Computed values

With LDA, we obtain for Sc2Se [I4/mmm] a density of states within about 0.2 eV of the Fermi energy of 0.806 states/eV per atom.